Calculated properties

| compound | system | method | remark | result |
|---|---|---|---|---|
| Zn_In-substituted γ-InSe (R3m) at an Zn fraction of 2% on the In site, 3.4×10²⁰ cm⁻³ | bulk layered crystal, periodic neutral dopants, site beside 3 Se and 1 In (lower half of its layer, along z), undoped r2SCAN+rVV10 lattice, site symmetry 3m, no SOC | LAK on r²SCAN+rVV10 geometries | not checked against measurements; another form is close in energy, and other methods may prefer it | impurity scattering potential for holes (rms matrix element times cell volume) at q = 0.62 Å⁻¹ and 0.27 eV from the valence band edge 160 eV Å³ |
| gallium zinc oxide (amorphous, 1 Ga per 5 Zn) | O atom (bonded to 4 Zn; 2.96 Å from the defect) at interstitial H (charge -1; as H on metal; nearest metals Zn at 1.5 Å, Zn at 2.0 Å, Zn at 2.7 Å, Zn at 2.8 Å and Zn at 3.0 Å) | LAK on r²SCAN geometries | such values missed their lab check; a learned potential made the glass; usually not the lowest form at this charge; the sign means little, as η is near 1 | ¹⁷O QCC (C_Q) -1.27 MHz |
| amorphous Al2O3 with 7.2 OH groups/nm² | N atom (bonded to 2 C and Zr, and to Al of the surface) of intact adsorbed Zr(NMe2)4, adsorbed at a surface density of 0.45 × 10¹⁴ per cm² | HSE06 ΔSCF on r²SCAN+rVV10 geometries | its lab check passed, but had no case like this; one small patch, and a learned potential made the glass; the surface is metastable, as it has a lower form; at best metastable, as a reacted form is lower | BE(N 1s) relative to E_vac of the surface prior to adsorption (single-line experimental calibration) 403.42 eV |
| the gas-phase ligand exchange ScCp2Cl + AlH3 → ScHCpCl + AlH2Cp | - | ωB97X-D3(BJ) | - | molar reaction entropy Δ_rS at T = 298 K and p = 1 bar 40.7 J/(mol K); ZPE contribution to the enthalpy of reaction -2.0 kJ mol⁻¹ |
| beryllium- and tin-codoped wurtzite AlN, with 25% and 25% of cation sites occupied, respectively | stress-free, one Al24Be12Sn12N48 SQS, homogeneous ferroelectric reversal along the path through the layered-hexagonal nonpolar reference | r²SCAN+rVV10 | not checked against measurements | energy barrier to polarisation reversal, ΔE_b 300.4 meV per formula unit; energy difference between the reversed and initial states at fixed dopant positions 8.1 meV per formula unit; c-axis spontaneous polarization, half the polarization change on switching 131.9 μC/cm² |
| gallium zinc oxide (amorphous, 5 Ga per 1 Zn) | O atom (bonded to 3 Ga at 1.82 to 1.92 Å) (the higher in coupling of 2 such), non-defective cell, melt-quench realization 4 | r²SCAN with semicore states | such values missed their lab check; a learned potential made the glass | ¹⁷O QCC (C_Q) 5.73 MHz |
| heavily silicon-doped AlAs (F-43m, 1.4×10²¹ dopant atoms/cm³ on 6.25% of the aluminum sites) | periodically doped with neutral impurities, r2SCAN cell parameters from before doping, excluding SOC | r2SCAN | not checked against measurements; the Fermi level is uncertain | Fermi energy measured from the bottom of the conduction band 0.403 eV |
| GeSe glass | one Ar atom, at one cell's bottleneck, in a ring of 10 Ge and 6 Se atoms, centred 2.32 Å from the nearest atom of the undisturbed glass, closest contact Ar to Se 2.97 Å | r²SCAN+rVV10 | not checked against measurements; a learned potential made the glass; the top is approximate, as no saddle converged | energy barrier for permeation from the gas phase to the highest saddle point on the most favourable path through the glass 1.01 eV; diffusion barrier (highest point on the lowest-barrier path through the glass, relative to the lowest-energy site) 1.26 eV; zero-point energy (ZPE) correction to the energy barrier for permeation 0.02 eV |